Calculated properties

LAK predicts that tetragonal NbW4Mo5 (No. 123) has a reflectivity at 589 nm of 54.04 %, a refractive index n (λ = 589 nm) of 3.503, a k at 589 nm of 3.196, a refractive index n (λ = 193 nm) of 1.159 and a k at 193 nm of 3.481.

DFT (PBEsol) gives ScNiAl2 (Cmcm) (+3.6% uniaxial strain along [100]) a reflectivity at 589 nm of 55.25 %, a refractive index n (λ = 589 nm) of 3.004, a k at 589 nm of 3.289, a refractive index n (λ = 193 nm) of 1.128 and a k at 193 nm of 2.449.

r2SCAN meta-GGA gives tetragonal Zn3Lu4Ga (No. 123) (using the Mg3Lu4Ga cell parameters) a reflectivity at 589 nm of 60.53 %, a refractive index n (λ = 589 nm) of 2.812, a k at 589 nm of 3.737, a refractive index n (λ = 193 nm) of 1.083 and a k at 193 nm of 2.021.

DFT (PBEsol) gives rhombohedral Y6OsO12 (No. 148) a reflectivity at 589 nm of 21.95 %, a refractive index n (λ = 589 nm) of 2.643, a k at 589 nm of 0.522, a refractive index n (λ = 193 nm) of 2.690 and a k at 193 nm of 1.059.

r2SCAN meta-GGA gives tetragonal VZnCd2 (No. 123) a reflectivity at 589 nm of 42.03 %, a refractive index n (λ = 589 nm) of 3.228, a k at 589 nm of 2.097, a refractive index n (λ = 193 nm) of 0.637 and a k at 193 nm of 2.435.

DFT (PBEsol) predicts that LiCoN (Pmn21) (+4.5% biaxial strain in the (010) plane, other dimensions held) has a reflectivity at 589 nm of 60.24 %, a refractive index n (λ = 589 nm) of 2.715, a k at 589 nm of 3.676, a refractive index n (λ = 193 nm) of 1.329 and a k at 193 nm of 1.581.

r2SCAN meta-GGA gives Au6Al (R-3) (at 5 GPa) a reflectivity at 589 nm of 76.36 %, a k at 589 nm of 3.520, a refractive index n (λ = 193 nm) of 1.687 and a k at 193 nm of 1.488.

BEEF-vdW predicts that tetragonal In3GaAs3Bi (No. 123) has a reflectivity at 589 nm of 74.53 %, a refractive index n (λ = 589 nm) of 2.681, a refractive index n (λ = 193 nm) of 0.944 and a k at 193 nm of 1.899.

r2SCAN meta-GGA predicts that rhombohedral Ni3Tl2Se2 (No. 166) has a reflectivity at 589 nm of 42.74 %, a refractive index n (λ = 589 nm) of 3.123, a k at 589 nm of 2.195, a refractive index n (λ = 193 nm) of 1.572 and a k at 193 nm of 2.229.

TM gives B11 TiAu a reflectivity at 589 nm of 58.23 %, a refractive index n (λ = 589 nm) of 3.623, a k at 589 nm of 3.650, a refractive index n (λ = 193 nm) of 1.200 and a k at 193 nm of 2.195.

DFT-LDA predicts that Ni4Rh5Zn (P4/mmm) has a reflectivity at 589 nm of 72.39 %, a refractive index n (λ = 589 nm) of 2.202, a k at 589 nm of 4.652, a refractive index n (λ = 193 nm) of 1.095 and a k at 193 nm of 1.750.

DFT (PBEsol) predicts that tetragonal Al2Zr2TeSe (No. 99) ((110) plane strained biaxially by +2%) has a reflectivity at 589 nm of 58.34 %, a k at 589 nm of 3.516, a refractive index n (λ = 193 nm) of 1.083 and a k at 193 nm of 2.476.

r2SCAN meta-GGA predicts that trigonal KCoGaF6 (No. 149) has a reflectivity at 589 nm of 3.148 %, a refractive index n (λ = 589 nm) of 1.431, a k at 589 nm of 0.000, a refractive index n (λ = 193 nm) of 1.543 and a k at 193 nm of 0.027.

DFT (PBEsol) gives CoNi7 (Fm-3m) (-1% biaxial strain in the (001) plane) a reflectivity at 589 nm of 68.92 %, a refractive index n (λ = 589 nm) of 2.431, a k at 589 nm of 4.417, a refractive index n (λ = 193 nm) of 1.056 and a k at 193 nm of 2.183.

r²SCAN-L predicts that WMn2Ge (P4/mmm) has a reflectivity at 589 nm of 63.84 %, a refractive index n (λ = 589 nm) of 4.204, a k at 589 nm of 4.407, a refractive index n (λ = 193 nm) of 1.519 and a k at 193 nm of 2.800.

DFT (PBEsol) predicts that tetragonal Ba2FePbS6 (No. 123) has a reflectivity at 589 nm of 29.37 %, a refractive index n (λ = 589 nm) of 1.808, a k at 589 nm of 1.534, a refractive index n (λ = 193 nm) of 1.644 and a k at 193 nm of 1.540.

rMGGAC gives Rb2GeBr3Cl2I (Cm) (Cm order with 60% unlike pairs) a reflectivity at 589 nm of 12.43 %, a refractive index n (λ = 589 nm) of 2.083, a k at 589 nm of 0.101, a refractive index n (λ = 193 nm) of 2.101 and a k at 193 nm of 0.851.

DFT (PBEsol) predicts that simple hexagonal silicon (No. 191) (input structure in space group P6/mmm) has a reflectivity at 589 nm of 71.09 %, a refractive index n (λ = 589 nm) of 5.186, a k at 589 nm of 5.787, a refractive index n (λ = 193 nm) of 0.400 and a k at 193 nm of 2.815. In the lab, Si (diamond, Fd-3m) shows a refractive index of 3.4 (300 K).

DFT (PBEsol) predicts that orthorhombic MoCo3 (No. 59) has a reflectivity at 589 nm of 68.14 %, a refractive index n (λ = 589 nm) of 4.940, a k at 589 nm of 5.170, a refractive index n (λ = 193 nm) of 0.875 and a k at 193 nm of 2.376.

r2SCAN meta-GGA gives Cu2SiSe3 (Cm) (Cm order with 56% unlike pairs) a reflectivity at 589 nm of 29.09 %, a refractive index n (λ = 589 nm) of 3.268, a k at 589 nm of 0.466, a refractive index n (λ = 193 nm) of 2.403 and a k at 193 nm of 1.612.

SCAN gives TaZrAl4 (F-43m) a reflectivity at 589 nm of 53.38 %, a refractive index n (λ = 589 nm) of 3.963, a k at 589 nm of 3.062, a refractive index n (λ = 193 nm) of 1.259 and a k at 193 nm of 2.699.

DFT (PBEsol) predicts that orthorhombic SrPbHf2O6 (No. 51) (Pmma ordered phase, 67% dissimilar pairs) has a reflectivity at 589 nm of 17.69 %, a refractive index n (λ = 589 nm) of 2.451, a k at 589 nm of 0.000, a refractive index n (λ = 193 nm) of 2.361 and a k at 193 nm of 1.769.

mTASK gives tetragonal Hf7Si (No. 139) a reflectivity at 589 nm of 55.50 %, a refractive index n (λ = 589 nm) of 2.753, a k at 589 nm of 3.266, a refractive index n (λ = 193 nm) of 1.732 and a k at 193 nm of 2.521.

DFT (PBEsol) predicts that hexagonal V5Ni (No. 194) has a reflectivity at 589 nm of 62.58 %, a refractive index n (λ = 589 nm) of 3.698, a k at 589 nm of 4.178, a refractive index n (λ = 193 nm) of 0.978 and a k at 193 nm of 2.483.

rev-vdW-DF2 predicts that monoclinic HfZrTiVS8 (No. 10) (using the HfZrTiSnS8 cell parameters) has a reflectivity at 589 nm of 40.99 %, a refractive index n (λ = 589 nm) of 3.053, a k at 589 nm of 2.066, a refractive index n (λ = 193 nm) of 1.574 and a k at 193 nm of 1.699.

r2SCAN meta-GGA predicts that In (Pa-3) has a reflectivity at 589 nm of 91.28 %, a refractive index n (λ = 589 nm) of 0.900, a k at 589 nm of 6.136, a refractive index n (λ = 193 nm) of 0.153 and a k at 193 nm of 1.781. In the lab, In (I4/mmm) shows a refractive index of 1 (at 488 nm).

DFT (PBEsol) predicts that Ga5N2AsSb2 (I-4m2) has a reflectivity at 589 nm of 29.96 %, a refractive index n (λ = 589 nm) of 3.123, a k at 589 nm of 0.914, a refractive index n (λ = 193 nm) of 1.490 and a k at 193 nm of 2.349.

r2SCAN meta-GGA predicts that L12 titanium trialuminide ((001) plane strained biaxially by +0.75%) has a reflectivity at 589 nm of 49.70 %, a refractive index n (λ = 589 nm) of 3.441, a k at 589 nm of 2.765, a refractive index n (λ = 193 nm) of 0.999 and a k at 193 nm of 3.296.

N12 gives tetragonal Co3GaAl2 (No. 123) a reflectivity at 589 nm of 49.95 %, a refractive index n (λ = 589 nm) of 2.700, a k at 589 nm of 2.809, a refractive index n (λ = 193 nm) of 2.502 and a k at 193 nm of 2.556.

DFT (PBEsol) gives tetragonal Pd5ZnBi (No. 123) (under biaxial strain of +3% in the (001) plane, other dimensions fixed) a reflectivity at 589 nm of 64.99 %, a refractive index n (λ = 589 nm) of 2.406, a k at 589 nm of 3.986, a refractive index n (λ = 193 nm) of 1.131 and a k at 193 nm of 1.560.

r2SCAN meta-GGA predicts that tetragonal Nb4O5 (No. 137) ((100) plane strained biaxially by +2.4%) has a reflectivity at 589 nm of 43.88 %, a refractive index n (λ = 589 nm) of 4.335, a k at 589 nm of 1.561, a refractive index n (λ = 193 nm) of 1.924 and a k at 193 nm of 1.188.

r2SCAN meta-GGA gives VPt (Pm-3m) (on the lattice of TiPt) (remark: doubtful: two programs disagree under PBEsol) a reflectivity at 589 nm of 64.29 %, a refractive index n (λ = 589 nm) of 1.534, a refractive index n (λ = 193 nm) of 1.434 and a k at 193 nm of 2.224.